Formula & Symmetry & System & Functional & Remark & Result \\
\hline
amorphous In-Ga-Zn oxide (In:Ga:Zn = 1:4:1) & - & Ga atom (bonded to 4 O; 3.35 Å from the defect) at an O vacancy with one H 2.0 Å away (charge -1; as H on metal; the missing O was bonded to 1 In and 2 Ga; the metals nearest to the vacant site are Ga at 1.5 Å, In at 1.6 Å, Ga at 2.3 Å, Ga at 3.3 Å and Zn at 3.6 Å) & LAK on r²SCAN geometries & such values missed their lab check; a learned potential made the glass; metals trap two of the electrons, and in HSE06 such forms are almost never as stable as charge +1; the sign means little, as η is near 1 & quadrupole coupling C_Q of ⁷¹Ga 14.3 MHz \\
am-InGaZnO$_{4}$ & - & O atom (bonded to 1 In, 1 Ga and 2 Zn; 3.69 Å from the defect) at interstitial H (charge +1; as a hydroxyl; nearest metals Ga at 2.5 Å, Ga at 2.5 Å, In at 2.8 Å, In at 2.8 Å and Ga at 3.2 Å) & HSE06 on r²SCAN geometries & such values missed their lab check; a learned potential made the glass; includes a lasting rearrangement of the glass & quadrupole coupling C_Q of ¹⁷O 2.35 MHz \\
the reaction Al(acac)I* → AlI* + acac* on Al-terminated Ni2Al3(10-11) & - & acac: acetylacetonate & RPBE//rev-vdW-DF2 & - & activation barrier from the adsorbed reactant 0.86 eV \\
gaseous RuCpMe & - & name: (cyclopentadienyl)(methyl)ruthenium & binary-encounter-Bethe (BEB) theory on G0W0 levels//ωB97X-D3(BJ) & not checked against measurements & total electron-impact ionization cross section at 8 eV 0.272 Å²; total electron-impact ionization cross section at 10 eV 1.52 Å²; total electron-impact ionization cross section at 12 eV 3.17 Å²; total electron-impact ionization cross section at 15 eV 6.10 Å²; total electron-impact ionization cross section at 20 eV 11.0 Å²; total electron-impact ionization cross section at 30 eV 17.7 Å² \\
lone Fe adatom on Cl/Si(111) with every first-layer Si atom bearing one Cl & - & - & rev-vdW-DF2 & the same calculation in r2SCAN+rVV10 missed its lab check on metal adatoms; the adatom is metastable, as it's lower once it enters or rearranges the surface & adsorption energy from the free atom (negative if bound) -2.972 eV \\
wurtzite CdS (P6₃mc) containing 1.2×10²¹ cm⁻³ of I on the S site (6.25% substitution) & - & ordered neutral dopants, r2SCAN+rVV10 lattice parameters of the pristine host, spin-orbit coupling neglected & LAK on r²SCAN geometries & the same calculation in HSE06 missed its lab check & rise of the absorption edge (undoped host with as many electrons in rigid bands) 1.521 eV; optical effective mass (undoped host with as many electrons in rigid bands) 0.508 m_e; unscreened plasma energy (undoped host with as many electrons in rigid bands) 1.84 eV \\
amorphous oxide with a metal composition of In:Ga:Zn = 1:3:2 & - & Zn atom (neighbours O at 1.95, 1.97 and 2.01 Å; H at 1.72 Å; nearest metal Zn at 2.89 Å; 1.7 Å from the defect) at an O vacancy holding two H (charge 0; as two H on metals; the missing O was bonded to 1 Ga and 3 Zn; nearest metals Zn at 1.7 Å, Zn at 2.0 Å, Ga at 2.3 Å, Zn at 2.9 Å and Ga at 3.2 Å) & r²SCAN ΔSCF & not checked against measurements; a learned potential made the glass & core-level Zn 2p binding-energy shift (relative to its element's mean in the defect-free film) 0.23 eV \\
amorphous silicon oxycarbide with 9% C and no H (modelled as Si42C10O64) & - & reaction Si-O + CH3OH → Si-OCH3 + H-O of one molecule with one Si-O bond, at one 1.67 Å bond picked for a low transition state, with the attacked Si bonded to 4 O, and the leaving O to 2 Si at an angle of 133° to the bond & PBE0-D3(BJ) on r²SCAN+rVV10 geometries & the glass is a bond-switching model & computed gap of the cell at Γ (before the molecule comes) 6.71 eV; computed gap of the cell at Γ (with the molecule beside it, before it reacts) 6.72 eV; computed gap of the cell at Γ (at the transition state) 6.80 eV; computed gap of the cell at Γ (in the product) 6.87 eV \\
rutile O$_{2}$Ti & - & defect pair of a fluorine-on-oxygen substitution and an oxygen-site vacancy (F$_{\mathrm{O}}$–V$_{\mathrm{O}}$), in the q = +3 charge state & r2SCAN & - & Bader charge of Ti (one atom 2.7 Å from the defect's centre) 2.28 e; Bader charge of O (one atom 3.1 Å from the defect's centre) -1.17 e; Bader charge of Ti (one atom 3.1 Å from the defect's centre) 2.27 e; Bader charge of O (one atom 3.2 Å from the defect's centre) -1.10 e; Bader charge of O (one atom 3.3 Å from the defect's centre) -1.18 e; Bader charge of O (one atom 3.4 Å from the defect's centre) -1.18 e \\
gaseous RuBr2 & - & name: ruthenium dibromide & G0W0@ωB97X-D3(BJ)//ωB97X-D3(BJ) & not checked against measurements & binding energy of occupied level 7 (counted from the highest, with levels of like energy grouped) 11.6 eV; binding energy of occupied level 8 (counted from the highest, with levels of like energy grouped) 11.9 eV; binding energy of occupied level 9 (counted from the highest, with levels of like energy grouped) 12.7 eV; binding energy of occupied level 10 (counted from the highest, with levels of like energy grouped) 13.0 eV; binding energy of occupied level 11 (counted from the highest, with levels of like energy grouped) 13.5 eV; binding energy of occupied level 12 (counted from the highest, with levels of like energy grouped) 14.3 eV \\
In$_{2}$O$_{3}$ & Ia-3 & bixbyite structure, shear on (011) along [11-1], other stress components relaxed & r2SCAN & - & true shear stress (at 21% shear strain) 11.7 GPa; true shear stress (at 24.5% shear strain) 12.6 GPa; true shear stress (at 28% shear strain) 12.1 GPa \\
otherwise H-terminated C(111) diamond surface & - & reaction PH2* → PH* + H* (decomposition of an adsorbed fragment; the group's H moves to a surface C atom that is two bonds from its site) at two neighbouring top atoms (C-PH2 and bare C), slab area 0.88 nm² per cell & HSE06-D3(BJ)//r²SCAN+rVV10 with a ωB97M-V cluster correction & r2SCAN+rVV10 missed its lab check on barriers & activation barrier 0.46 eV; reverse barrier 1.35 eV \\
P_S in free-standing monolayer 2H-WS$_{2}$ under 4% biaxial tensile strain & - & - & HSE06 & such sites, shapes and spins missed their lab check & net spin moment (charge 0) 1 μB; distance from the P atom to its nearest neighbour, W (charge 0) 2.43 Å; Bader charge of the P atom (charge 0) -0.56 e; net spin moment (charge -1) 0.0 μB; distance from the P atom to its nearest neighbour, W (charge -1) 2.47 Å; Bader charge of the P atom (charge -1) -0.58 e \\
AlN(10-10), with one NH2 on each top Al and one H on each top N & - & reaction N-H* + N-Ta(NH2)4* → (N)2Ta(NH2)3* + NH3 (condensation; following N-H* + TaCl5 → N-TaCl4* + HCl and then N-TaCl4* + NH3 → N-TaCl3(NH2)* + HCl and then N-TaCl3(NH2)* + NH3 → N-TaCl2(NH2)2* + HCl and then N-TaCl2(NH2)2* + NH3 → N-TaCl(NH2)3* + HCl and then N-TaCl(NH2)3* + NH3 → N-Ta(NH2)4* + HCl; the grafted Ta is bonded to one N of the surface), 0.93 nm² cell & RPBE//r²SCAN+rVV10 & not checked against measurements; a surface group had already gained or lost an atom, unlike in the equation; the starting fragment isn't quite the equation's & activation barrier (from an intermediate) 0.53 eV; reverse barrier (largest rise from a minimum to a saddle) 0.38 eV \\
HCOOH on the (100) surface of iridium & - & - & r²SCAN+rVV10//rev-vdW-DF2 & the same calculation in rev-vdW-DF2 missed its lab check on binding energies & harmonic free energy of adsorption at 10 Pa (200 °C) 0.14 eV; harmonic free energy of adsorption at 10 Pa (300 °C) 0.39 eV; harmonic free energy of adsorption at 10 Pa (400 °C) 0.63 eV \\
VAl3 & I4/mmm & (110) surface, D022 structure, 15.9 Å slab, relaxed in the 1×1 cell, cut between atomic planes 1.32 Å apart, with Al outermost on one side and V and Al on the other, on the side cut with Al outermost, for the Al atom 1.14 Å below the outermost atom & r2SCAN & r2SCAN probably overstates the clean faces' magnetism & outward displacement from the bulk site 0.13 Å; lateral displacement from the bulk site 0.00 Å; Bader charge 0.21 e; shortest Al-V distance 2.649 Å; atomic magnetic moment 0.00 μB \\
amorphous oxide with a metal composition of In:Ga:Zn = 2:3:1 & - & O atom (bonded to 2 In and 2 Ga; 3.49 Å from the defect) at an O vacancy holding one H (charge -1; as H on metal; the missing O was bonded to 2 In, 1 Ga and 1 Zn; nearest metals In at 1.7 Å, Zn at 2.2 Å, Ga at 2.3 Å, In at 3.1 Å and Ga at 3.4 Å) & HSE06 on r²SCAN geometries & such values missed their lab check; a learned potential made the glass; it may ionize in a larger cell; metals trap two of the electrons, and in HSE06 such forms are almost never as stable as charge +1 & quadrupole coupling C_Q of ¹⁷O 3.75 MHz \\
free-standing Hf$_{0.5}$Zr$_{0.5}$O$_{2}$ slab (parent phase: monoclinic P21/c, orientation: (-111), cation layers: 6) & - & Hf and Zr in alternate planes, bare, doped with 1 Ta for Hf and 1 N for O per 44 Å² cell, dopants in the outermost cation layer & r²SCAN+rVV10 & not checked against measurements & mean change on doping in the bond vectors of cation layer 1 (counted from the face near the dopants) 0.09 Å; mean change on doping in the bond vectors of cation layer 2 (counted from the face near the dopants) 0.05 Å; mean change on doping in the bond vectors of cation layer 3 (counted from the face near the dopants) 0.02 Å; mean change on doping in the bond vectors of cation layer 4 (counted from the face near the dopants) 0.01 Å; mean change on doping in the bond vectors of cation layer 5 (counted from the face near the dopants) 0.00 Å; mean change on doping in the bond vectors of cation layer 6 (counted from the face near the dopants) 0.00 Å \\
β-Ga2O3 & C2/m & Ca on Ga's site next to interstitial H, on the Ga site with 6 O neighbours at a mean 2.00 Å, net spin 1 μB at charge +1 and 0 μB at charge 0 & DD-r²SCAN & the carrier changes its orbital on the way; such barriers missed their lab check, and real ones can be far lower & classical capture barrier from the configuration-coordinate curves (electron capture at charge +1) 1.32 eV; Marcus capture barrier (electron capture at charge +1) 1.62 eV \\
amorphous HfO$_{2}$/monolayer WS$_{2}$ stack & - & O atom (bonded to 3 Hf at 2.02 to 2.20 Å; 2.2 Å from the defect's centre; 4.1 Å into the amorphous HfO2 from the interface) at an O vacancy (charge +2; 3.2 Å into the amorphous HfO2 from the interface) in a stack & r²SCAN ΔSCF on HSE06+D3(BJ) geometries & atoms' shifts narrowly missed their lab check; one small model of the interface & core-level O 1s binding-energy shift (relative to the same atom without the defect) 0.87 eV \\
amorphous oxide of In and Zn in the atomic ratio 5:1 & - & O atom (bonded to 4 In; 2.71 Å from the defect) at an O vacancy holding two H (charge 0; as two H on metals; the missing O was bonded to 3 In; nearest metals In at 1.8 Å, In at 2.2 Å, In at 2.3 Å, In at 3.1 Å and In at 3.3 Å) & HSE06 on r²SCAN geometries & such values missed their lab check; a learned potential made the glass; includes a lasting rearrangement of the glass & quadrupole coupling C_Q of ¹⁷O 2.73 MHz \\
reaction MoCp(CO)2(NO)* → MoCp(CO)(NO)* + CO* on Mo(111) & - & - & harmonic transition-state theory on r²SCAN+rVV10//rev-vdW-DF2 & the same calculation in rev-vdW-DF2 missed its lab check on barriers; an adsorbate's ring lies on the surface, and has nearly left its metal; it probably has a faster way to split & log10 of the forward rate constant in s⁻¹ (200 °C) 11.8; log10 of the forward rate constant in s⁻¹ (300 °C) 12.0; log10 of the forward rate constant in s⁻¹ (400 °C) 12.2 \\
Os/GaN(10-10) (single adatom, bare surface) & - & - & HSE06//r²SCAN+rVV10 & the same calculation in r2SCAN+rVV10 missed its lab check on barriers; the adatom is metastable, as it's lower once it enters or rearranges the surface; it may sink or react before it hops; assumes that the spin changes freely along the path; functionals disagree on its spin & hopping diffusion barrier in the second easiest direction 1.342 eV \\
Pd at the Ir/TiN coincidence phase boundary with (111) planes facing each other and Ti-terminated TiN & - & one solute atom per 1.02 nm², with TiN strained 0.8% and 0.8% to fit a 16:13 surface-cell match at 13.9° rotation & r2SCAN & not checked against measurements; an idealized interface, with no sites tried inside the TiN; the conductor would break within itself first & free-surface segregation energy from a substitutional site in bulk Ir (negative if bound) (solute on the Ir fracture surface) -0.56 eV \\
amorphous Ga-Zn oxide (Ga:Zn = 5:1) & - & Ga atom (bonded to 5 O at 1.85 to 2.07 Å) (the lower in coupling of 2 such), defect-free, quenched sample 6 & r2SCAN & such values missed their lab check; a learned potential made the glass & quadrupole coupling C_Q of ⁷¹Ga -19.2 MHz; field-gradient asymmetry η 0.47 \\
SiO$_{2}$ on Si$_{0.5}$Ge$_{0.5}$(001) coherently strained to Si & - & Si dangling bond (backed by two Si and one Ge, a model of the Pb1 centre) with added H near the interface, 1.0 angstroms inside the Si$_{0.5}$Ge$_{0.5}$ from interface 1 & HSE06 & one site in one model; a lower structure may be missing; this method missed its lab check & passivation reaction energy (negative if exothermic) exchanging atoms with H2 molecules (Fermi level at mid-gap of Si0.5Ge0.5) -1.06 eV \\
one Cl atom on free-standing monolayer 1H-WS$_{2}$ with a double S vacancy spanning both faces at minimum separation & - & in the landing configuration & r²SCAN+rVV10 & - & distance from the sheet's mid-plane 1.74 Å; Bader charge of Cl -0.53 e; magnetic moment in the PAW sphere of Cl 0.00 μB; shortest distance from the guest Cl to the sheet's W 2.44 Å; largest displacement of an atom of the sheet 0.22 Å; net spin moment 1 μB \\
the reaction RuCp2(g) + 3 Al(C2H5)3(g) → RuAl(s) + 2 AlCp(g) + 6 C2H4(g) + 3 C2H6(g) + 3/2 H2(g) & - & - & ωB97M-V with measured sublimation enthalpies and rev-vdW-DF2's formation energy of the solid & this method missed its lab check & reaction enthalpy at 298 K 3.14 eV \\
gaseous Mo(NtBu)Me2 & - & name: (tert-butylimido)dimethylmolybdenum & binary-encounter-Bethe (BEB) theory on Hartree-Fock orbitals with an ωB97M-V threshold & not checked against measurements & total electron-impact ionization cross section at 10 eV 0.370 Å² \\
gaseous MoF5(SH) & - & name: pentafluoro(sulfanyl)molybdenum & G0W0@ωB97X-D3(BJ)//ωB97X-D3(BJ) & not checked against measurements & binding energy of occupied level 7 (counted from the highest, with levels of like energy grouped) 15.6 eV; binding energy of occupied level 8 (counted from the highest, with levels of like energy grouped) 16.2 eV; binding energy of occupied level 9 (counted from the highest, with levels of like energy grouped) 16.7 eV; binding energy of occupied level 10 (counted from the highest, with levels of like energy grouped) 17.7 eV; binding energy of occupied level 11 (counted from the highest, with levels of like energy grouped) 18.1 eV; binding energy of occupied level 12 (counted from the highest, with levels of like energy grouped) 18.8 eV \\
monoclinic (P21/c) ZrO2 with Sc on 12.5% of the cation sites and compensating vacancies on 3.12% of the O sites & - & clamped to the polar phase's (001) plane at 0% biaxial strain, in its own lowest orientation, one quasi-random Zr28Sc4O62 cell & r²SCAN+rVV10 & - & mean Born effective charge of Sc 3.91 e; mean Born effective charge of Zr 5.23 e; mean Born effective charge of O -2.62 e \\
hydroxylated α-cristobalite SiO$_{2}$(101) with 4.9 single silanols per nm² & - & reaction O-Mn(C5H5)* + HCOOH → O-Mn(O2CH)* + CpH (co-reactant's ligand exchange; following O-H* + MnCp2 → O-Mn(C5H5)* + CpH; the grafted Mn is bonded to one O and one OH of the surface), periodic surface cell, 1.63 nm² & transition-state theory on r²SCAN+rVV10 & this method missed its lab check on barriers; the products lie above the transition state; the reference surface isn't in its lowest form; the reference surface relaxed to a lower form; the surface rearranged as it relaxed & log10 of the rate constant of crossing the barrier in s⁻¹ (from the adsorbed state, 100 °C) 8.9; log10 of the rate constant of crossing the barrier in s⁻¹ (from the adsorbed state, 200 °C) 9.8; log10 of the rate constant of crossing the barrier in s⁻¹ (from the adsorbed state, 300 °C) 10.4; log10 of the rate constant of crossing the barrier in s⁻¹ (from the adsorbed state, 400 °C) 10.8 \\